Simulation summary

According to DFT (PBE), the (100) surface plane of C54 titanium digermanide (d_slab = 5.1 Å) has a density of states within about 0.2 eV of the Fermi level of 0.503 states/eV per atom.

At the DFT-LDA level, N substituting for C in WMoCSi [Pmm2] (under +0.5% of biaxial strain in the (100) plane (on the ordered crystal's own axes), 25% N) shows a density of states within about 0.4 eV of the Fermi level of 0.449 states/eV per atom.

According to DFT-LDA, CN₂Zr₃ [P-3m1, No. 164] (remark: doubtful: it includes the strain energy of another functional's geometry) has a formation energy of -1.85 eV/atom.

According to DFT (PBE), the Sr_Ba defect in BaO₃Ta [Pm-3m, No. 221] (1 out of 8) has a substitution energy of -0.04 eV.

At the r2SCANh level, a neutral Al vacancy in ScBi2AlO6 [R3] (40-atom cell) (remark: doubtful) shows a net spin moment of the cell of 1 μB.

According to DFT (PBEsol), the Va_As⁰ defect (next to 4 Al) in Al₂As₃Ga [P3m1, No. 156] (periodic cell with 24 atoms) (remark: doubtful: the moment doesn't fit the electron count, so bands are partly filled on this k-mesh) has a net spin moment of the cell of 0.777 μB and a largest spin moment on one atom of 0.041 μB.

At the DFT (PBE) level, the (110) surface plane of ordered Zr₀.₅Ti₀.₅N [P4/mmm, No. 123] (d_slab = 4.4 Å) shows a density of states within about 0.2 eV of the Fermi level of 0.574 states/eV per atom.

According to PBE+D3(BJ), WMoS2Se2 [Pm] has a volume of 18.4 Å³/atom.

According to rVV10, the As_S defect (site 2 of 3) in ordered PtS₁.₅Te₀.₅ [P3m1, No. 156] (1 out of 12) has a density of states within about 0.4 eV of the Fermi level of 0.285 states/eV per atom.

According to rev-vdW-DF2, the (110) surface plane of CHf₃N₂ [I4/mmm, No. 139] (d_slab = 9.2 Å) has a density of states within about 0.2 eV of the Fermi level of 0.195 states/eV per atom.

At the DFT (PBE) level, a (100) surface slab of MoTa (roughly 10 Å in thickness, outermost Ta sites occupied by W) shows a work function of 3.93 eV.

At the PET-OMat-S (machine-learned potential) level, the (100) surface plane of MnNaP [P4/nmm, No. 129] (d_slab = 9.4 Å) shows a surface energy of 0.94 J/m2.

According to DFT (PBE), the (110) surface of TaVRu2 [P4/mmm] (8.3 Å film) has a work function of 4.71 eV.

At the PBE+D2 level, the (0001) surface plane of delta-Al₃Ni₂ (d_slab = 9.8 Å) shows a density of states within about 0.2 eV of the Fermi level of 0.249 states/eV per atom.

According to PBE+D3, the (100) surface plane of CdHg₃MgS₅ [Imm2, No. 44] (d_slab = 8.3 Å) has an ionization energy of 5.76 eV.

According to DFT (PBE), the (11-20) surface plane of HgMg₂Te₄Zn [R3m, No. 160] (d_slab = 4.6 Å) has a surface energy of 0.18 J/m2.